With r²SCAN on HSE06 geometries, we obtain for an Y-on-Ge substitution in rutile GeO2 (P42/mnm, No. 136) (charge 0, spin 1/2, about Cs symmetry) a total spin population on the Ge atoms of -0.04 electrons, a total spin population on the O atoms of 1.04 electrons and a total spin population on the Y atoms of -0.01 electrons.
With HSE06 hybrid DFT, we obtain for a defect pair of O in an interstitial position and a substitutional N atom in diamond-cubic Ge (at the measured lattice, charge 0, spin 1/2, about C1 symmetry) a total spin population on the Ge atoms of 0.90 electrons, a total spin population on the N atoms of 0.10 electrons and a total spin population on the O atoms of 0.01 electrons.